Computed values

formula & space group & case & functional & remark & result \\
\hline
monoclinic Ga$_{2}$AlB$_{2}$P$_{5}$ & Cm & - & HISS & - & computed band gap 1.8 eV \\
trigonal Pd$_{7}$Cu$_{4}$Ga & P$\bar{3}$m1 & - & r2SCAN & - & formation energy -0.2 eV/atom \\
tetragonal VW$_{2}$(001) & I4/mmm & 4.6 Å slab & r2SCAN & - & work function 3.7 eV \\
orthorhombic TiMnSb(100) & Pnma & 13.4 Å slab & r2SCAN+rVV10 & doubtful & density of states within about 0.2 eV of the Fermi level 0.489 states/eV per atom; spin polarisation near the Fermi level -52.84 %; largest spin moment on one atom 3.522 μB \\
tetragonal V$_{2}$MoAu & P4/mmm & - & HSE06 & - & density of states within about 0.4 eV of the Fermi level 0.799 states/eV per atom \\
rhombohedral Mg$_{4}$YCu$_{2}$(10$\bar{1}$1) & R$\bar{3}$m & 12.2 Å slab & LDA & doubtful & density of states within about 0.2 eV of the Fermi level 0.440 states/eV per atom \\
hexagonal ZrRh$_{3}$Ge$_{2}$(10$\bar{1}$0) & P6$_{3}$/mmc & 11.0 Å slab & LDA & - & density of states within about 0.2 eV of the Fermi level 0.472 states/eV per atom \\
AlSiP & Cm & - & HSE06 & - & computed band gap 1.7 eV \\